First-principles data

KBaSnTaO6 in F-43m by a calculation of effective masses (r2SCAN on HSE06's structure, without spin-orbit coupling) -> electron density-of-states effective mass 0.82 mₑ, hole density-of-states effective mass 7.26 mₑ, average hole effective mass 2.07 mₑ, smallest vertical gap to the next band up among states near the conduction band edge 0.38 eV, smallest principal value of the conduction-band effective mass tensor 0.40 mₑ, heaviest principal electron mass 0.40 mₑ